DFT results

Q: What does PBEsol on HSE06 geometries give for the aluminum–vacancy complex (Al$_\text{Ti}$–v$_\text{O}$) in rutile (TiO$_2$) (charge +2, spin 1/2, about C1 symmetry, nucleus: Ti with 6 O at 1.86 to 2.08 Å, 4.31 Å from the atom with the most spin)?
A: The ⁴⁷Ti Fermi contact term a$_{iso}$ is -1.43 MHz, the dipolar hyperfine constant T for ⁴⁷Ti (A∥ = a$_{iso}$ + 2T) is -0.27 MHz, the quadrupole coupling constant eQV_zz/h for titanium-47 is -13.3 MHz and the spin-up minus spin-down electron count in the atom's Voronoi cell is 0.001 electrons.